First-principles data

1. SiO2/Si3N4 stack, Si atom (bonded to 3 N at 1.72 to 1.79 Å and 1 Si at 2.29 Å; bonded to the added Si; 6.2 Å into the amorphous Si3N4 from the interface) at interstitial Si (charge -2; 5.8 Å into the amorphous Si3N4 from the interface) in a stack: DFT-HSE06 (remark: one small model of the interface; includes a wider rearrangement of the stack; a bond of the stack has broken) q_IAO(Si) in the ground state 1.07 e
2. SiO2 film on the Si(111) substrate, Si atom (bonded to 3 O at 1.62 to 1.64 Å and 1 Si at 2.45 Å; 1.3 Å from the defect's centre; 6.1 Å into the amorphous SiO2 from the other interface) at an O vacancy (charge 0; 5.6 Å into the amorphous SiO2 from the interface) in a stack: DFT-HSE06 (remark: one small model of the interface) q_IAO(Si) in the ground state 1.35 e